Calculations on a surface O atom (bonded to H and 2 La; accepting an H bond from O, donating an H bond to Cl; level with the adsorbate-free surface's top heavy atom) beside reacted SiHCl3 (split into Cl2HSi (on O) and Cl (on La)) on (0001) face of hexagonal-phase La2O3 after hydroxylation, with OH at an areal density of 10.0 nm⁻² (surface coverage 0.83 nm⁻²) with r2SCAN ΔSCF on r2SCAN+rVV10 geometries (remark: its lab check passed, but had no case like this; one of several forms of this termination; the surface is metastable, as it has a lower form; the substrate's O line converged slowly; other products may be lower; a little less sure, as it converged slowly) yield an O 1s BE shift from the substrate signal of 2.47 eV and a final-state relaxation term in BE(O 1s) − BE(substrate O 1s) of 1.40 eV.